Calculated properties

W at the Σ19 (116)[1-10] symmetric tilt grain boundary in bcc Mo, substituting for Mo, 3.27 solute atoms per nm² by PBEsol + Landauer transport (remark: the same calculation in r2SCAN missed its lab check on pure metals' clean boundaries; the solute hardly binds there; the solute's site lies off the boundary plane; may not be converged) → specific resistance added to the clean boundary's 0.009 fΩ m², specific resistance 0.829 fΩ m², mean electron reflection probability 51.4 %, Landauer conductance per area 0.6197 ×10¹⁵ S/m²
interstitial O at the (8 -9 1 12)/(3 2 -5 -18) asymmetric grain boundary (64°) of hcp Ru, site ranked 47 of 159 from the most stable by a learned potential, 0.8 solute atoms per nm² by LAK + Landauer transport (remark: the same calculation in r2SCAN missed its lab check on pure metals' clean boundaries) → specific resistance added to the clean boundary's 0.024 fΩ m², specific resistance 0.723 fΩ m², mean electron reflection probability (incident from the (8 -9 1 12) grain) 54.7 %, mean electron reflection probability (incident from the (3 2 -5 -18) grain) 56.5 %, Landauer conductance per area 0.7693 ×10¹⁵ S/m²
tantalum-containing Σ = 3 (111)[1-10] symmetrical tilt (coherent twin) boundary in face-centred cubic Cu, substituting for Cu, 6.02 solute atoms per nm² by LAK + Landauer transport (remark: the same calculation in r2SCAN missed its lab check on pure metals' clean boundaries; the solute hardly binds there; the solute's site lies off the boundary plane; may not be converged) → specific resistance added to the clean boundary's 1.12 fΩ m², specific resistance 1.14 fΩ m², mean electron reflection probability 56.1 %, Landauer conductance per area 0.4904 ×10¹⁵ S/m²